Within r2SCAN, ScZr2 in C2/m is found to have an interband ε_2 at 3 eV of 14 and an interband ε_2 at 5 eV of 7.1.